Simulation summary

Ba3Ca4Sn4 (Immm, #71) | r²SCAN | hole mass (along a) 0.39 m_e | hole mass (along b) 0.96 m_e
K2CdCr2O8·2H2O (P-1, #2) | r²SCAN | hole mass (at 9° from a) 2.5 m_e | hole mass (at 22° from the normal to the ac plane) 3.8 m_e | hole mass (at 9° from [01−1]) 6.2 m_e
Rb2BaCeS4 (Imma, #74) | r2SCAN+rVV10 | hole mass (along b) 1.1 m_e | hole mass (along c) 1.2 m_e | hole mass (along a) 1.3 m_e
ordered Hg0.5Zn0.5Se (Pna2_1, #33) | r2SCAN+rVV10 | hole mass (along a) 0.76 m_e | hole mass (along b) 0.81 m_e | hole mass (along c) 1.2 m_e
La5InTe8 (I-4) | r2SCAN+rVV10 | hole mass (in the ab plane) 0.56 m_e | hole mass (along c) 2.2 m_e
NaLiReCl6 (P-31c, #163) | r²SCAN | hole mass (in the ab plane) 5.5 m_e | hole mass (along c) 9.9 m_e
Ca5MnP4 (Cm) | r²SCAN | hole mass (at 8° from the normal to the ab plane) 1.7 m_e | hole mass (along b) 3.2 m_e | hole mass (at 8° from a) 8.5 m_e
Tl5TaS4Cl2 (Amm2, #38) | r2SCAN+rVV10 | hole mass (along a) 0.52 m_e | hole mass (along b) 0.57 m_e | hole mass (along c) 0.69 m_e
GeSbTe (Pnna) | r2SCAN+rVV10 | hole mass (along c) 0.54 m_e | hole mass (along a) 0.74 m_e | hole mass (along b) 1.4 m_e
FrTiSe2 (C2/c, #15) | r2SCAN+rVV10 | hole mass (along c) 2.4 m_e
Li2PuSn3Se6 (C2/m, #12) | r2SCAN+rVV10 | hole mass (at 13° from the normal to the ab plane) 0.72 m_e | hole mass (at 13° from a) 1.1 m_e | hole mass (along b) 2.2 m_e
AgSeO4 (C2/c, #15) | r²SCAN | hole mass (at 2° from c) 1.5 m_e | hole mass (at 2° from the normal to the bc plane) 2.8 m_e | hole mass (along b) 5.2 m_e
Zn3(AsO4)2·8H2O (C2/m) | r2SCAN+rVV10 | hole mass (at 7° from c) 6.2 m_e | hole mass (along b) 14 m_e | hole mass (at 7° from the normal to the bc plane) 25 m_e
VOF3 (P2_1/c, #14) | r2SCAN+rVV10 | hole mass (along b) 13 m_e | hole mass (at 19° from a) 18 m_e | hole mass (at 19° from the normal to the ab plane) 29 m_e
BaAg2PuCl8 (P-1, #2) | r2SCAN+rVV10 | hole mass (at 19° from the normal to the ac plane) 2.1 m_e | hole mass (at 18° from c) 3.7 m_e | hole mass (at 13° from a) 18 m_e
K2NdErSe4 (P2/m, #10) | r2SCAN+rVV10 | hole mass (along a) 0.53 m_e | hole mass (along b) 0.53 m_e | hole mass (normal to the ab plane) 2.8 m_e
Ag2CdBr2Cl2 (Pmn21) | r2SCAN+rVV10 | hole mass (along a) 0.78 m_e | hole mass (along c) 4.6 m_e | hole mass (along b) 19 m_e
YAtCl2 (C2/m, #12) | r2SCAN+rVV10 | hole mass (at 2° from c) 2.7 m_e | hole mass (at 2° from the normal to the bc plane) 9.2 m_e | hole mass (along b) 27 m_e
Na3NiRh3S8 (R-3m, #166) | r²SCAN | hole mass (in the ab plane) 3.0 m_e | hole mass (along c) 1.7 m_e
NbHTeSe (R3m, #160) | r2SCAN+rVV10 | hole mass (in the ab plane) 0.75 m_e | hole mass (along c) 1.1 m_e
Rb3PuO4 (P2/c) | r²SCAN | hole mass (along b) 6.4 m_e | hole mass (along [101]) 11 m_e
Mo3Te2Se4 (P3m1) | r2SCAN+rVV10 | hole mass (in the ab plane) 0.78 m_e
KCrSn2Br8 (P-1) | r2SCAN+U+rVV10 | hole mass (at 9° from c) 1.4 m_e | hole mass (at 15° from [110]) 3.5 m_e | hole mass (at 16° from [1−10]) 11 m_e
C16H12FNO3 (P-1) | r2SCAN+rVV10 | hole mass (at 6° from b) 7.3 m_e | hole mass (at 9° from c) 33 m_e
K2Sr3Br8 (C2/m, #12) | r2SCAN+rVV10 | hole mass (at 6° from the normal to the bc plane) 5.1 m_e | hole mass (along b) 8.5 m_e | hole mass (at 6° from c) 29 m_e
RbPHS3 (C2/m, #12) | r²SCAN | hole mass (at 4° from a) 0.88 m_e | hole mass (along b) 0.92 m_e | hole mass (at 4° from the normal to the ab plane) 10 m_e
Mg2ScPaN4 (P2/m, #10) | r²SCAN | hole mass (at 5° from [10−1]) 0.56 m_e | hole mass (along b) 1.4 m_e | hole mass (at 7° from [101]) 1.6 m_e
FrMnHP3O10 (C2, #5) | r2SCAN+U | hole mass (along b) 3.5 m_e | hole mass (along a) 3.5 m_e
CuSeO4 (P-1, #2) | r²SCAN | hole mass (at 26° from the normal to the bc plane) 3.4 m_e | hole mass (at 11° from [111]) 7.5 m_e | hole mass (at 18° from the normal to the ac plane) 11 m_e
Tl2CoMnCl6 (P-1, #2) | r2SCAN+U | hole mass (at 8° from [1−1−1]) 3.5 m_e | hole mass (at 7° from [111]) 4.4 m_e | hole mass (at 14° from [1−11]) 7.5 m_e
La2NiSnO6 (P2_1/c, #14) | r2SCAN+U | hole mass (at 3° from the normal to the ab plane) 1.1 m_e | hole mass (along b) 1.6 m_e | hole mass (at 3° from a) 1.7 m_e
CoSnO3 (R3c, #161) | r2SCAN+U | hole mass (in the ab plane) 4.8 m_e | hole mass (along c) 4.7 m_e